First-principles data

Cl-terminated Si(111), reaction SiH4(g) + Cl* → H* + SiH3Cl(g) (exchange with a surface group; the two bonds swap partners) at a surface Si atom, surface supercell of 1.15 nm²; HSE06-D3(BJ)//r2SCAN+rVV10 with a CCSD(T) cluster correction (remark: not checked against measurements); binding energy before reaction (negative if bound): -0.16 eV; overall reaction energy, from separated reactants to separated products: -0.03 eV; energy change from separated reactants to products still adsorbed on the surface: -0.31 eV; energy cost of desorbing the gaseous product from the surface: 0.28 eV
low-density amorphous InGaZnO4 (4.75 g/cm³), In atom (bonded to 5 O at 2.09 to 2.22 Å) (the lower in coupling of 2 such), non-defective cell, melt-quench realization 2; r2SCAN with semicore states (remark: such values missed their lab check, which had only other elements; a learned potential made the glass); ¹¹⁵In quadrupole coupling C_Q (eQV_zz/h): -129 MHz